Within LAK on r²SCAN geometries, AlP (F-43m) with S on 6.25% of the P sites (1.5×10²¹ cm⁻³) (periodic array of neutral dopants, at the undoped r2SCAN lattice, no spin-orbit coupling) (remark: not checked against measurements) is found to have an rms electron–impurity matrix element times supercell volume at momentum transfer 1.15 Å⁻¹, 0.00 eV from the band edge of 43 eV Å³.
Ta_Ga-substituted α-Ga$_2$O$_3$ (R-3c) at an Ta fraction of 1.56% on the Ga site, 6.5×10²⁰ cm⁻³ (neutral-dopant supercell, cell held at the pristine r2SCAN lattice, point symmetry 1 at the site, spin-orbit coupling omitted) was studied in DFT-r2SCAN (remark: not checked against measurements; another form is close in energy, and other methods may prefer it), where its rms electron–impurity matrix element times supercell volume at momentum transfer 0.59 Å⁻¹, 1.04 eV from the band edge equals 30 eV Å³.
GaAlAs2 (P-4m2) with Si on 6.25% of the Ga sites (6.8×10²⁰ cm⁻³) (ordered alloy, periodic array of neutral dopants, at the undoped r2SCAN lattice, no spin-orbit coupling) was studied in TASK on r²SCAN geometries (remark: not checked against measurements), where its rms electron–impurity matrix element times supercell volume at momentum transfer 1.11 Å⁻¹, 0.00 eV from the band edge equals 93 eV Å³.
Within LAK on r²SCAN geometries, AlP (F-43m) with Se on 3.12% of the P sites (7.6×10²⁰ cm⁻³) (periodic array of neutral dopants, at the undoped r2SCAN lattice, no spin-orbit coupling) (remark: not checked against measurements) is found to have an rms electron–impurity matrix element times supercell volume at momentum transfer 1.15 Å⁻¹, 0.00 eV from the band edge of 69 eV Å³.
heavily doped SiGe (F-43m) with 1.56% substitution of Ge by Pb ([Pb] = 3.7×10²⁰ cm⁻³) (ordered alloy, neutral dopants in a periodic supercell, undoped r2SCAN lattice parameters, without SOC) was studied in DFT-r2SCAN (remark: not checked against measurements), where its rms electron–impurity matrix element times supercell volume at momentum transfer 0.57 Å⁻¹, 0.04 eV from the band edge equals 2 eV Å³.
Within TASK on r²SCAN geometries, 4H-SiC (P63mc) with Se on 1.56% of the Si sites (7.6×10²⁰ cm⁻³) (periodic array of neutral dopants, site beside 4 C (quasi-cubic), at the undoped r2SCAN lattice, site symmetry 3m, no spin-orbit coupling) (remark: not checked against measurements; another form is close in energy, and other methods may prefer it) is found to have an rms electron–impurity matrix element times supercell volume at momentum transfer 1.18 Å⁻¹, 0.00 eV from the band edge of 15 eV Å³.
InP (space group F-43m) doped with Sb to 1.2×10²¹ cm⁻³ (6.25% substitution of P) (periodic impurity array (q = 0), undoped r2SCAN+rVV10 latt. params., w/o SOC) was studied in HSE06 on r²SCAN geometries (remark: not checked against measurements), where its rms electron–impurity matrix element times supercell volume at momentum transfer 1.07 Å⁻¹, 0.81 eV from the band edge equals 46 eV Å³.
Within LAK on r²SCAN geometries, O-doped 4H-SiC (P6₃mc, 1.3×10²¹ cm⁻³, 2.78% of Si sites substituted) (neutral dopants in a periodic cell, on a hexagonal site adjacent to 4 C, pure-host r2SCAN lattice, site symmetry m, spin-orbit coupling excluded) (remark: not checked against measurements; another form is close in energy, and other methods may prefer it) is found to have an rms electron–impurity matrix element times supercell volume at momentum transfer 0.79 Å⁻¹, 0.40 eV from the band edge of 58 eV Å³.
Within HSE06 on r²SCAN geometries, Ge-doped cubic SrTiO$_3$ (Pm-3m) with 12.5% of the Ti sites substituted (2.1×10²¹ cm⁻³) (without spin-orbit coupling, periodic arrangement of neutral dopant atoms, undoped bulk r2SCAN cell dimensions) (remark: not checked against measurements) is found to have an rms electron–impurity matrix element times supercell volume at momentum transfer 0.80 Å⁻¹, 0.09 eV from the band edge of 96 eV Å³.
Within LAK on r²SCAN geometries, Ce-doped cubic SrTiO$_3$ (Pm-3m) with 6.25% of the Sr sites substituted (1.0×10²¹ cm⁻³) (without spin-orbit coupling, periodic arrangement of neutral dopant atoms, undoped bulk r2SCAN cell dimensions) (remark: not checked against measurements; forms that distort the whole host were lower) is found to have an rms electron–impurity matrix element times supercell volume at momentum transfer 0.80 Å⁻¹, 0.09 eV from the band edge of 8 eV Å³.
InGaZnO$_4$ (R3m) doped with lutetium to 7.7×10²⁰ atoms/cm³ (6.25% of the gallium sites) (crystalline, separate Ga and Zn layers, periodic dopants (q = 0), undoped r2SCAN cell, w/o SOC) was studied in LAK on r²SCAN geometries (remark: not checked against measurements), where its rms electron–impurity matrix element times supercell volume at momentum transfer 0.60 Å⁻¹, 1.09 eV from the band edge equals 39 eV Å³.
Within DFT-r2SCAN, Hf-doped cubic SrTiO$_3$ (Pm-3m) with 6.25% of the Ti sites substituted (1.0×10²¹ cm⁻³) (without spin-orbit coupling, periodic arrangement of neutral dopant atoms, undoped bulk r2SCAN cell dimensions) (remark: not checked against measurements; forms that distort the whole host were lower) is found to have an rms electron–impurity matrix element times supercell volume at momentum transfer 0.80 Å⁻¹, 0.09 eV from the band edge of 73 eV Å³.
Within TASK on r²SCAN geometries, rutile GeO2 (P42/mnm) with Ce on 2.08% of the Ge sites (7.5×10²⁰ cm⁻³) (periodic array of neutral dopants, at the undoped r2SCAN lattice, site symmetry mmm, no spin-orbit coupling) (remark: not checked against measurements; another form is close in energy, and other methods may prefer it) is found to have an rms electron–impurity matrix element times supercell volume at momentum transfer 0.62 Å⁻¹, 1.07 eV from the band edge of 26 eV Å³.
Within DFT-r2SCAN, Se-doped cubic BN (F-43m) with 6.25% of the N sites substituted (5.3×10²¹ cm⁻³) (without spin-orbit coupling, periodic arrangement of neutral dopant atoms, undoped bulk r2SCAN cell dimensions) (remark: not checked against measurements) is found to have an rms electron–impurity matrix element times supercell volume at momentum transfer 1.74 Å⁻¹, 0.00 eV from the band edge of 46 eV Å³.
F-43m 3C-SiC with 1.56% Se occupancy of the C site (7.6×10²⁰ cm⁻³) (without spin-orbit coupling, periodic arrangement of neutral dopant atoms, undoped bulk r2SCAN cell dimensions) was studied in DFT-r2SCAN (remark: not checked against measurements), where its rms electron–impurity matrix element times supercell volume at momentum transfer 1.44 Å⁻¹, 0.00 eV from the band edge equals 180 eV Å³.
anatase TiO2 (I41/amd) with Cl on 0.781% of the O sites (4.6×10²⁰ cm⁻³) (periodic array of neutral dopants, at the undoped r2SCAN lattice, site symmetry m, no spin-orbit coupling) was studied in DFT-r2SCAN (remark: not checked against measurements; another form is close in energy, and other methods may prefer it), where its rms electron–impurity matrix element times supercell volume at momentum transfer 0.66 Å⁻¹, 0.12 eV from the band edge equals 30 eV Å³.